2H-MoS2 in P6_3/mmc, Na dopant on a Mo site / r2SCAN+rVV10 with HSE06 band edges (remark: a further charge may be stable) / highest thermodynamically stable charge state: 0.00 e
rutile O2Ti, Cl dopant on an O site / HSE (remark: a further charge may be stable; this method missed its lab check) / highest thermodynamically stable charge state: 1 e / lower limit of the stable charge states: 0.00 e